DFT results

## clean (0001) surface of ruthenium, band of the antisymmetric N-C stretch of CH3 bonded to N (mixed with the rock of CH3 bonded to N; one mode per cell) at the reacting site before the step NMe2* → NMe* + CH3* (earlier: NMe2 is adsorbed alone), computational cell 1.0 nm² in area
r²SCAN+rVV10 results
average length of the bonds undergoing the stretching vibration: 1.464 Å
longitudinal interatomic force constant (Cartesian IFC) of the bond: 18.3 eV/Å²
share of the assigned vibration in the band: 62 %

## Zr–N bond cleavage in Zr(OH)₃-NHZr(OH)₃ (a cluster model of an oxidized zirconium nitride surface) by HCl in aqueous solution, extra explicit H2O: 3, etchant: 1 mol/L, preassociated, pathway: metal binds incoming ligand first
ωB97M-V/SMD//B3LYP-D4 results
remark: this method missed its lab check; the metal has fewer neighbors than in many solids, so may react far more easily than its film; the metal may hold too few waters; ωB97M-V's barriers on metals are below measured ones; forms with a further bridge, which can be much lower, were left out
gas-phase electronic energy component of the Gibbs free energy of activation at 25 °C: 69.0 kJ mol⁻¹
implicit solvation term in ΔG‡ (25 °C): -12.7 kJ mol⁻¹
zero-point vibrational energy (ZPVE) contribution to the Gibbs energy of activation at 25 °C: -6.7 kJ mol⁻¹
thermal enthalpy contribution to ΔG‡ at 25 °C: -0.4 kJ mol⁻¹
entropic contribution (−TΔS‡) to the Gibbs free energy of activation at 25 °C: -1.3 kJ mol⁻¹

## the aqueous cleavage of the Si-N bond of Si(NH2)2(OH)-NHSiH3 (a cluster model of silicon nitride) by water, 2 further explicit waters, in pure water, associative path
PBE0-D3(BJ)/SMD//B3LYP-D4 results
remark: this method missed its lab check; the change with temperature is unreliable; ωB97M-V's Si-N barriers are far below those from measured etch rates
log₁₀(k_TST/s⁻¹) per bond (pure H₂O, 80 °C): 3.2
log₁₀(k_TST/s⁻¹) per bond (pure H₂O, 160 °C): 3.3

## rhombohedral LaAlO₃ in R3̄c, Si_Al-V_La, C1-symmetric defect with net charge -2
DFT-r2SCAN results
mean separation of the defect's silicon atom from 3 neighbouring oxygen atoms: 1.787 Å
net spin magnetic moment: 0 μ_B